m = 4 monophosphate tungsten bronze W2O4(PO4), neutral V(P), μ_P at the P-rich limit | r²SCAN+U | ΔE_f without atomic relaxation 14.52 eV | change in net magnetic moment -5 Bohr magnetons
La3Ni2B2N3 [I4/mmm], neutral B vacancy, B-rich | r2SCAN | ΔE_f without atomic relaxation 2.71 eV | change in net magnetic moment 0.0 Bohr magnetons
tetragonal Sc3Cu2Al [P4/mmm, tetragonal], neutral V(Al), μ_Al at the Al-rich limit | r2SCAN | ΔE_f without atomic relaxation 2.25 eV | change in net magnetic moment 0.0 Bohr magnetons
delta-tantalum mononitride [Fm-3m, cubic], neutral V(Ta), μ_Ta at the Ta-rich limit | r2SCAN (remark: Another defect let the crystal relax to a form that is 58 meV per atom lower, so the crystal is unstable at 0 K, and these numbers are for the undistorted form) | ΔE_f without atomic relaxation -1.26 eV | change in net magnetic moment 0.0 Bohr magnetons
cubic ordered GaAs0.25P0.75 [P-43m, cubic], neutral V(P), μ_P at the P-rich limit | r2SCAN | ΔE_f without atomic relaxation 4.19 eV | change in net magnetic moment 0.9 Bohr magnetons
BeTe [F-43m], neutral Te vacancy, Te-rich | r2SCAN | ΔE_f without atomic relaxation 4.94 eV | change in net magnetic moment 0.0 Bohr magnetons
rhombohedral Gd6WO12 [R-3, rhombohedral], neutral V(W), μ_W at the W-rich limit | r2SCAN | ΔE_f without atomic relaxation 19.52 eV | change in net magnetic moment 0.0 Bohr magnetons
rhombohedral ordered Mg0.5Cd0.5Te [R3m, rhombohedral], neutral V(Te), Wyckoff 3a, (x, y, z) = (0, 0, 0.88), Te-rich chemical potentials | r²SCAN+rVV10 | ΔE_f without atomic relaxation 3.98 eV | change in net magnetic moment 0.0 Bohr magnetons